Calculated properties

Formula	Space group	System	Theory	Remark	Result
HfRuSn	F-43m	-	vdW-DF3-opt1	-	energy of formation -0.32 eV/atom
YCd5	F-43m	-	PBEsol	-	volume 22.4 Å³/atom
Ta3Mo2	R-3m	-	r2SCAN	doubtful	Drude plasma energy (in the basal plane) 5.681 eV
B2CTe	I-42d	-	HSE06	-	theoretical band gap 0.93 eV
Ag2CdGeS2TeSe	P1	-	LDA	-	energy of formation -0.28 eV/atom
Y6C2NO3	C2/m	2 GPa	r2SCAN	-	longest distance from O to its first shell of neighbours 2.481 Å; change in volume -1.302 %
Sn3GeS8	C2	-	LDA	doubtful: it relaxed to a cell whose proportions differ from the given one's by over 8%	volume 24.3 Å³/atom
Ba4CaTe5	I4/mmm	-	HSE06	-	energy of formation -1.97 eV/atom
AlB2-type magnesium diboride	P6/mmm	-	HSE06	doubtful: the k-mesh, or the interpolation on it, may be too coarse	lowest optical phonon at the zone centre (negative if imaginary) 331.3 cm⁻¹
Mn2Al3	I4/mmm	-	PBEsol	-	density of states within about 0.4 eV of the Fermi level 0.776 states/eV per atom; spin polarisation near the Fermi level -68.65 %; highest zone-centre vibration of the computed cell 392.0 cm⁻¹; largest spin moment on one atom 1.408 μB
LaPt3B	P4mm	-	r2SCAN	-	volume 16.8 Å³/atom
CsNa2I3	P-3m1	-	PBEsol	-	mean electron mass 0.29 m_e
RbScO2	I-42d	same cell size and shape as RbAlO2	GW (G0W0@HSE06)	-	theoretical band gap 6.62 eV
Al4PNSb2	Amm2	-	PBEsol	without LO-TO splitting	top optical phonon 536 cm-1
Fe2Pd	Fd-3m	-	PBEsol	-	elastic constant C44 109.1 GPa; largest spin moment on one atom 2.276 μB; Poisson's ratio (Hill average) 0.291; longitudinal speed of sound in a polycrystal 5.774 km/s; transverse speed of sound in a polycrystal 3.134 km/s; elastic Debye temperature 451.4 K
SrIn2	Imma	-	PBEsol	doubtful	Drude plasma energy (mean over directions) 3.197 eV
SrLaAg2Ge2	P-3m1	-	optB86b-vdW	-	energy of formation -0.57 eV/atom
MgScCu4	F-43m	-	HSE06	-	Poisson's ratio (Hill average) 0.266; longitudinal speed of sound in a polycrystal 5.277 km/s; transverse speed of sound in a polycrystal 2.979 km/s; elastic Debye temperature 401.4 K
VCuAl2	P4/mmm	-	r2SCAN	-	resistivity times mean free path, ρλ (in the basal plane) 17.90 10⁻¹⁶ Ω m²; resistivity times mean free path, ρλ (along c) 14.62 10⁻¹⁶ Ω m²
Cd2Sn2S3Se	Cm	-	PBEsol	-	elastic Debye temperature 164.3 K
VMoSi3Ge	Cm	(100) in-plane biaxial strain of +4.5%, no out-of-plane cell relaxation	vdW-DF2	-	theoretical band gap 0.00 eV
Ti2Si3C5	R3m	-	LDA	-	theoretical smallest direct gap 1.322 eV
ZrTi2Si6	C222	-	r2SCAN	-	density 4.395 g/cm³; mean distance to the nearest neighbour 2.586 Å; lattice constant a 4.851 Å; lattice constant b 8.301 Å; lattice constant c 6.671 Å; mean distance from the Ti site to its 10 nearest neighbours 2.716 Å
beta-hafnium molybdate	-	(001) in-plane biaxial strain of +2%, no out-of-plane cell relaxation	r2SCAN	-	theoretical smallest direct gap 3.338 eV